1. InSc$_{3}$N$_{2}$ (P6$_{3}$/mmc), temperature: 900: HSE four-phonon scattering fraction for heat-carrying phonons at 900 K (BTE, HSE06) 11.8 %, cutoff MFP giving half of the total lattice thermal conductivity at 900 K by the BTE with the HSE06 hybrid functional 7.3 nm